{"formula": "hexagonal ScGeO₂N", "sg": "P6₃/mmc, hexagonal", "xc": "DFT-HSE06", "theoretical smallest direct gap [eV]": 3.41, "density [g/cc]": 5.05, "E_hull (compound itself excluded from the hull) [meV/atom]": 100}
{"formula": "hexagonal Y₂B₂Cl", "sg": "P-6m2, hexagonal", "xc": "DFT-PBE", "total magnetic moment per atom [μB per atom]": 0.00}
{"formula": "orthorhombic pentalithium aluminate (Li₅AlO₄)", "sg": "Pbca, orthorhombic", "xc": "DFT-r2SCAN", "density [g/cc]": 2.28, "E_hull (compound itself excluded from the hull) [meV/atom]": -19, "atomisation energy per atom [eV atom⁻¹]": 4.67, "experiment": "Li5AlO4 (phase not stated): density = 2.22 g/cm³"}
{"formula": "hexagonal YAlO3", "sg": "P63/mmc", "xc": "r2SCAN+rVV10", "enthalpy of formation [eV atom⁻¹]": -3.59, "experiment": "YAlO3 (perovskite, Pnma): formation enthalpy = -1813.4 kJ/mol (298 K)"}
{"formula": "1.06 um GaP (dopant conc. 3E+16 cm-3)", "xc": "DFT-PBEsol", "excess energy over the binary phases [meV/atom]": 0.0}
{"formula": "SnS grown in a hydrogen ambient (10^−2 bar, 300 °C, anion share 1) with Li at a doping level of 10^18.5 cm⁻³ and given a post-growth anneal at 250 °C", "xc": "Our DFT code (r2SCAN)", "remark": "hydrogen from H2 or its compound with the anion, whichever gives it the lower chemical potential; in holes, at the solubility limit", "log₁₀(doping limit/cm⁻³)": 20.17}
{"formula": "trigonal lithium hexafluoroplumbate(IV) (Li₂PbF₆)", "sg": "P-31m, trigonal", "xc": "DFT-HSE06", "theoretical smallest direct gap [eV]": 5.50}
{"formula": "trigonal Y₂PI₂", "sg": "P-3m1, trigonal", "xc": "vdW-DF3-opt2", "density [g/cc]": 5.10, "E_hull (compound itself excluded from the hull) [meV/atom]": -97, "D(EF) [per eV per atom]": 0.29}
{"formula": "N₂ adsorbate at the zinc center in the (001) surface of MgO strained by −1%", "xc": "VASP (PBE-D3)", "binding energy [eV]": 0.0556}
{"formula": "H₃C–Si(NH)–CH₂–Si–H dimer under +1.5% strain", "xc": "Quantum ESPRESSO (PBE, equivalent core)", "shift in 2p binding energy of the Si atom on the left [eV]": 0.87, "Si(2p) core-electron binding energy shift at the right atom [eV]": 0.56}
{"formula": "orthorhombic Zn₂AsO₅H", "sg": "Pnnm, orthorhombic", "xc": "r2SCAN+rVV10", "density [g/cc]": 4.51, "E_hull (compound itself excluded from the hull) [meV/atom]": -14, "atomisation energy per atom [eV atom⁻¹]": 4.08, "experiment": "density = 4.475 g/cm³ (single crystal, 288 K)"}
{"formula": "KGeCl3", "sg": "Pna21", "case": "S on Cl's site", "xc": "the study of a defect (r2SCAN+rVV10, against HSE06's band edges, with one trapped carrier's self-interaction removed)", "defect formation energy E_f (EF at midgap, most favorable chemical potentials) [eV]": -0.05}